| crystal | space group | system | method | remark | result |
|---|---|---|---|---|---|
| CaCo | R-3m, rhombohedral | - | r2SCAN+rVV10 | - | layer thickness between outermost nuclei 3.83 Å; layer strain when freed 1.9 %; layer spacing in the crystal 7.66 Å; shortest contact between layers 4.25 Å |
| AgZn2GaSe4 | I-42m, tetragonal | Ga_Zn center, in the growth that favours it most | r2SCAN with HSE06 band edges | - | formation energy with Fermi level in mid gap 0.19 eV |
| CsCl-type RuSi | Pm-3m, cubic | dilute Ti impurity | r2SCAN meta-GGA | it replaces Si; with a chemical potential of -1.3 eV for the replaced atom | heat of solution from its element -2.38 eV |
| La3CuSiS7 | P6_3, hexagonal | N_S center, site 6c at 0.12 0.59 0.28 | DD-RSH-CAM | - | transition level above valence band (+1/0) 0.32 eV; transition level below conduction band (+1/0) 2.73 eV; transition level above valence band (0/-1) 1.36 eV; transition level below conduction band (0/-1) 1.69 eV |
| α-Si3N4 | - | Zn_i center | r2SCAN with HSE06 band edges | further charges may be stable | transition level above valence band (+2/+1) 2.73 eV; transition level below conduction band (+2/+1) 3.41 eV; transition level above valence band (+1/0) 3.47 eV; transition level below conduction band (+1/0) 2.66 eV; transition level above valence band (0/-2) 5.51 eV; transition level below conduction band (0/-2) 0.62 eV |
| 2H-SnS2 | - | Cl_S center | r2SCAN+rVV10 with HSE06 band edges | further charges may be stable | unpaired electrons (charge +1) 0.00; unpaired electrons (charge 0) 1 |
| fergusonite LuNbO4 | C2/c, monoclinic | Lu_i center, in the growth that favours it most | r2SCAN with HSE06 band edges | - | formation energy with Fermi level in mid gap 2.12 eV |
| chalcopyrite ZnGeAs2 | - | V_As center, in the growth that favours it most | r2SCAN with HSE06 band edges | further charges may be stable | formation energy with Fermi level at valence band top (charge 0) 2.00 eV; formation energy with Fermi level at valence band top (charge -1) 2.26 eV |
| CdZn7Se8 | F-43m | - | r2SCAN meta-GGA | - | nearest neighbours (Zn–Se) 2.45 Å; nearest neighbours (Cd–Se) 2.60 Å |
| Cu2GeS3 | Imm2 | dilute As solute | r2SCAN meta-GGA | it replaces S | heat of solution at saturation 0.19 eV; change of volume 4.3 Å³ per solute atom |
| Cu2BeSnSe4 | I-4 | (102) surface, ending in half a plane of Se over Cu2BeSnSe, from the bulk band edges | r2SCAN meta-GGA | - | ionization potential 5.42 eV |
| Zn3TeSe2 | Cc, monoclinic | Fe_Zn center, site 4a at 0.03 0.41 0.02, in the growth that favours it most | r2SCAN+rVV10 with HSE06 band edges | - | formation energy with Fermi level in mid gap 0.42 eV |
| BaSrAs | P2_1/m, monoclinic | - | r2SCAN+rVV10 | - | exfoliation energy 38.2 meV/Å²; exfoliation energy 237 meV/atom; layer states at Fermi level 0.91 per eV per atom; layer work function 2.94 eV; layer thickness between outermost nuclei 3.62 Å |
| C | Fd-3m, cubic | diffusion of interstitial Co, diamond-cubic, charge state +1, unpaired electrons: 2 | r2SCAN meta-GGA | - | migration barrier (in all three dimensions) 0.80 eV |
| (0 1 0) gamma-SeO2 surface | Pmc2_1, orthorhombic | terminated by half a layer of O, with Se (out of SeO), O (out of SeO), O, half a layer of O and Se beneath, from the bulk band edges | r2SCAN+rVV10 | - | electron affinity 4.09 eV |
| (0 0 1) La4AlSi3 surface | Pmm2, orthorhombic | La-terminated, with Si, Si, La and La beneath | r2SCAN meta-GGA | - | work function 2.19 eV |
| Ga7AlP8 | F-43m | neutral P vacancy, site 16e at 0.88 0.88 0.88, P-rich | r2SCAN meta-GGA | - | unrelaxed formation energy 4.31 eV; change of net moment 1 μB |
| (1 1 0) TiMo5Si2 surface | P-4m2, tetragonal | terminated by 2 Si, with 2 Mo beneath and, on the other side, terminated by 2 Mo, with TiMo beneath | r2SCAN meta-GGA | - | mean surface energy 2.91 J/m²; mean tensile surface stress averaged over directions 2.7 N/m |
| (11-20) La3CrWO6S3 surface | P6_3/m, hexagonal | terminated by half a layer of La, with S beneath, from the bulk band edges | HSE06 hybrid DFT | - | electron affinity 1.69 eV |
| Rb2CuTaSe4 | Fddd, orthorhombic | V_Se center | r2SCAN+rVV10 with HSE06 band edges | further charges may be stable | emission width at 300 K (electron capture at charge +1) 0.42 eV |
| Li3HoSb2 | P-3m1, trigonal | C_Sb center | r2SCAN with HSE06 band edges | 4f levels left out | transition level above valence band (0/-1) 0.01 eV; transition level below conduction band (0/-1) 0.13 eV |
| MgSnAsP | I2_12_12_1, orthorhombic | C_As center, in the growth that favours it most | r2SCAN+rVV10 with HSE06 band edges | - | formation energy with Fermi level in mid gap 2.76 eV |
| Ba3(BO3)As | P63/mmc | B vacancy | r2SCAN with HSE06 band edges | further charges may be stable | emission width at 300 K (electron capture at charge -2) 0.42 eV |
| monoclinic HfO2 | P21/c | Sr on Hf's site next to a vacancy of O | HSE06 hybrid DFT | - | metastable transition level above valence band (+1/0) 0.47 eV; metastable transition level below conduction band (+1/0) 5.22 eV |
| (1 0 0) BaSrSn surface | Pnma, orthorhombic | Ba-terminated, with Sr beneath | r2SCAN meta-GGA | - | surface energy 0.52 J/m2 |
| Na2Se3 | Pnma, orthorhombic | - | r2SCAN meta-GGA | - | energy above hull 0.0 meV/atom; cohesive energy 2.76 eV/atom; density 3.79 g/cm³ |
| monoclinic ZrO2 | P21/c | Ga on Zr's site next to N on O's site | HSE06 hybrid DFT | shallow levels aren't counted | lowest stable charge -2 e |
| zircon (ZrSiO4) | - | Al_Si–Y_Zr complex | HSE06 hybrid DFT | the host may rearrange around Al_Si–Y_Zr(+1) | transition level above valence band (+1/0) 0.10 eV; transition level below conduction band (+1/0) 6.35 eV |
| (1 1 0) BaGa2Si2O8 surface | C2/c, monoclinic | O-terminated, with Si beneath, from the bulk band edges | r2SCAN meta-GGA | - | ionization potential 7.73 eV |
| (0 0 1) BaCuO2 surface | Cmcm, orthorhombic | BaCuO2-terminated, with BaCuO2, pattern: 2 of 2 that end so beneath, from the bulk band edges | HSE06 hybrid DFT | - | electron affinity 1.07 eV |
| PbFCl-type NdOCl | - | Cl_O center, in the growth that favours it most | r2SCAN with HSE06 band edges | further charges may be stable | formation energy with Fermi level at valence band top (charge +1) -2.85 eV; formation energy with Fermi level at valence band top (charge 0) 2.61 eV; formation energy with Fermi level at valence band top (charge -2) 15.39 eV |
| HfZrO4 | Pc, monoclinic | La_Hf–Sr_Hf complex, an ordered alloy | r2SCAN meta-GGA | - | metastable transition level above valence band (-2/-3) 0.57 eV |